When the (001) surface of TbMoO4F in P21/c (ending in O over F (out of OF), O (out of OF) and Mo, from the bulk band edges) is calculated with DFT-HSE06 (remark: 4f levels left out), the valence band maximum below the vacuum level is 9.85 eV.
We ran DFT-r2SCAN on the (001) surface of MgIn2O4 in P4122 (ending in half a plane of In over O, MgInO3, In, MgInO3, O, In and MgInO4, from the bulk band edges) and found that its valence band maximum below the vacuum level is 6.44 eV.
When the (111) surface of sulvanite Cu3VS4 in P-43m (ending in V over 3 S, from the bulk band edges) is calculated with DFT-HSE06, the valence band maximum below the vacuum level is 4.51 eV.
When the (010) face of orthorhombic LaLuO3 (lanthanum lutetium oxide) in Pnma, No. 62 (top layer half a plane of LaO, then O, from the bulk band edges) is calculated with DFT-r2SCAN, the valence band maximum below the vacuum level is 3.96 eV.
When the (100) face of monoclinic barium zirconium molybdenum oxide (Ba3Zr2MoO9) in C2/m, No. 12 (top layer half a plane of O, then BaZrO, from the bulk band edges) is calculated with r2SCAN+U, the valence band maximum below the vacuum level is 4.88 eV.
When the (110) surface of Ca2MnTa2O8 in C2/c (ending in CaO over O, from the bulk band edges) is calculated with r2SCAN+U, the valence band maximum below the vacuum level is 3.90 eV.
We ran r2SCAN+rVV10 on the (001) face of orthorhombic copper germanate in Pmma, No. 51 (top layer O, then Ge and 2 O, from the bulk band edges) and found that its valence band maximum below the vacuum level is 7.11 eV.
We ran DFT-r2SCAN on the (100) surface of Ca2ZnSi2O7 in P-421m (ending in O over Ca, from the bulk band edges) and found that its valence band maximum below the vacuum level is 7.43 eV.